Simulation summary

crystal  space group  case  functional  result
Cu₂AlBSe₄  I4̄, no. 82  -  DFT-r2SCAN  work of adhesion to Ag(001) by r2SCAN 0.64 J/m²
Hf₃SnO₈  P2, no. 3  partner: Ag(001), face: (0 0 1)  DFT-r2SCAN  work of adhesion to Ag(001) by r2SCAN 0.68 J/m²; wetting ratio with Ag(001) by r2SCAN 0.34
Hf3GeO8  I-42m  partner: Ag(001), face: (1 1 2)  DFT-r2SCAN  work of adhesion to Ag(001) by r2SCAN 0.81 J/m²